First-principles data

LAK on r²SCAN geometries gives an O atom (neighbours Zn at 1.99 Å (which has 4 O), In at 2.06 Å (4 O), In at 2.18 Å (5 O), In at 2.44 Å (5 O); 2.7 Å from the defect) at an O vacancy (charge 0; the missing O was bonded to 2 In and 1 Zn; nearest metals Zn at 1.6 Å, In at 1.9 Å, In at 2.3 Å, Zn at 2.7 Å and Zn at 3.1 Å) in In-Zn-O in the amorphous phase (In:Zn at. ratio 1:3) (remark: such values missed their lab check; a learned potential made the glass; it may ionize in a larger cell) a C_Q(¹⁷O) of -1.63 MHz and an EFG asymmetry parameter η of 0.47.
HSE06 on r²SCAN geometries predicts that an O atom (bonded to 2 In and 1 Zn; 3.05 Å from the defect) at an O vacancy holding two H (charge +2; as one H on metal and a hydroxyl; the missing O was bonded to 3 Zn; nearest metals Zn at 1.8 Å, Zn at 2.2 Å, Zn at 2.5 Å, Zn at 3.2 Å and In at 3.7 Å) in amorphous InGaZnO$_{4}$ cooled from the melt at 270 K/ps (remark: such values missed their lab check; a learned potential made the glass) has a C_Q(¹⁷O) of 4.12 MHz.
DFT-r2SCAN predicts that an O atom (neighbours Ga at 1.83 Å (which has 4 O), Zn at 1.95 Å (4 O), Zn at 2.03 Å (5 O), In at 2.19 Å (5 O); 3.55 Å from the defect) at interstitial H (charge -1; as H on metal; nearest metals Zn at 1.7 Å, In at 1.9 Å, In at 2.9 Å, Zn at 3.1 Å and In at 3.5 Å) in amorphous mixed oxide of indium, gallium and zinc in the atomic proportions 5:1:3 (remark: such values missed their lab check; a learned potential made the glass; usually not the lowest form at this charge; includes a lasting rearrangement of the glass) has a C_Q(¹⁷O) of 2.33 MHz and an EFG asymmetry parameter η of 0.81.
HSE06 on r²SCAN geometries gives an O atom (bonded to 1 Ga and 2 Zn at 1.85 to 1.94 Å) (the lower in coupling of 2 such) in amorphous mixed oxide of indium, gallium and zinc in the atomic proportions 1:3:6 (quenched structure 3, no defects) (remark: such values missed their lab check; a learned potential made the glass) a C_Q(¹⁷O) of 5.43 MHz.
DFT-r2SCAN gives an O atom (bonded to 3 Ga; 2.75 Å from the defect) at an O vacancy holding two H (charge +2; as one H on metal and a hydroxyl; the missing O was bonded to 1 Ga and 3 Zn; nearest metals Ga at 1.7 Å, Zn at 2.1 Å, Zn at 2.2 Å, Zn at 2.7 Å and Ga at 3.0 Å) in amorphous mixed oxide of indium, gallium and zinc in the atomic proportions 1:3:2 (remark: such values missed their lab check; a learned potential made the glass; includes a lasting rearrangement of the glass) a C_Q(¹⁷O) of 5.12 MHz and an EFG asymmetry parameter η of 0.40.
HSE06 on r²SCAN geometries predicts that an O atom (bonded to 2 In and 1 Ga at 1.82 to 2.23 Å) in amorphous In-Ga-Zn oxide (In:Ga:Zn = 3:1:1) (defect-free, quenched sample 4) (remark: such values missed their lab check; a learned potential made the glass; the sign means little, as η is near 1) has a C_Q(¹⁷O) of 3.23 MHz.
HSE06 on r²SCAN geometries gives an O atom (bonded to 1 In, 1 Ga and 1 Zn at 1.85 to 2.16 Å) in amorphous In-Ga-Zn oxide (In:Ga:Zn = 3:1:2) (defect-free, quenched sample 7) (remark: such values missed their lab check; a learned potential made the glass) a C_Q(¹⁷O) of 4.74 MHz.
r²SCAN with semicore states predicts that an O atom (bonded to 4 In at 2.09 to 2.29 Å) in amorphous In2O3 (defect-free, quenched sample 4) (remark: such values missed their lab check; a learned potential made the glass) has a C_Q(¹⁷O) of 1.55 MHz.